DFT results

Crystal & Space group & System & Functional & Remark & Formation energy [eV per atom] \\
\hline
Cs1 H4 Rb1 Sr1 & Cmcm & - & DFT-PBEsol & - & -0.32 \\
Ba4 Bi5 Sn2 & P2/m & - & PET-OMat-S (machine-learned potential) & - & -0.66 \\
Sn2SeO5 & P-421c & - & DFT (LDA) & doubtful: it includes the strain energy of another functional's geometry & -1.24 \\
Al1 Cu7 & P6̄m2 & - & DFT-PBEsol & - & -0.10 \\
Mg1 O3 V1 & R3̄ & magnetic ordering: ferromagnetic & DFT (r2SCAN) & - & -2.77 \\
P1 Sn1 Ti2 & P6₃/mmc & - & PET-OMat-S (machine-learned potential) & - & -0.82 \\
Hf2 Se4 Te2 Zr1 & Cm & - & MS-B86bl & doubtful: it includes the strain energy of another functional's geometry & -1.16 \\
FeCo2Cd & P4/mmm & - & rMS-RPBEl & doubtful: it includes the strain energy of another functional's geometry & 0.22 \\
Al1 Fe3 Pt4 & Pmmm & - & PET-OMat-S (machine-learned potential) & - & -0.42 \\
Te4 Ti1 W1 & Cm & - & hybrid DFT (HSE06) & doubtful: it includes the strain energy of another functional's geometry & -0.34 \\
As1 Bi1 Cd2 Cs2 & P4mm & - & DFT (LDA) & - & -0.39 \\
In2TiTe3 & P21/m & - & TM & doubtful: it includes the strain energy of another functional's geometry & -0.40 \\
Cr1 Mn2 Pt1 & Fm3̄m & - & DFT (r2SCAN) & doubtful & -0.13 \\
Ca2 Ir3 Pb1 & R3̄m & - & DFT-PBEsol & - & -0.23 \\
NbWCu2Al4 & C222 & C222 order & DFT-PBEsol & - & -0.10 \\
Be8 Hf1 Sc3 & Fmmm & - & PET-MAD-S 1.6 (machine-learned potential) & - & -0.06 \\
ordered CuSn₀.₅Ge₀.₅S₃ & R3 & - & rev-vdW-DF2 & - & -0.26 \\
Cu3AgCd2Si2Se8 & C2 & - & DFT-PBEsol & - & -0.34 \\
ScCu2Co & P4/mmm & - & DFT (LDA) & - & -0.19 \\
Na1 S2 Sc1 & P6₃/mmc & - & DFT-PBEsol & - & -1.77 \\
C₃H₃IN₂O₃ & P2₁/m & - & rVV10 & - & -0.13 \\
Ag2 Al6 Ni1 Pt1 & Amm2 & - & hybrid DFT (HSE06) & doubtful: it includes the strain energy of another functional's geometry & -0.32 \\
Ir6 Mn1 Mo1 & P6̄m2 & - & MACE-MPA-0 (machine-learned potential) & not the ground state & -0.23 \\
Bi1 O6 Sc1 Sr2 & Fm3̄m & - & TM & - & -2.54 \\
K2 S1 Se3 Sr1 Zn2 & P1 & P1 atomic arrangement with 44% mixed pairs & hybrid DFT (HSE06) & - & -1.33 \\
La1 Ni1 Sn1 & P6₃/mmc & - & DFT-PBEsol & - & -0.59 \\
ordered Cu₂SiSe₀.₅S₀.₅Te₂ & Cm & - & MS-B86bl & doubtful: it includes the strain energy of another functional's geometry & -0.07 \\
C₁₀H₆F₂AuI₄N₂ & P1̄ & - & HSE06+D3(BJ) & - & -0.04 \\
Y2Pt6B & Fm-3m & - & PET-MAD-S 1.6 (machine-learned potential) & - & -1.06 \\
Co4 Mo1 Ti3 & R3̄m & - & TM & doubtful: it includes the strain energy of another functional's geometry & -0.24 \\
Al5 Cu4 Ru1 & C2/m & - & hybrid DFT (HSE06) & - & -0.30 \\
Hg1 V8 & I4/mmm & - & PET-MAD-S 1.6 (machine-learned potential) & - & 0.05 \\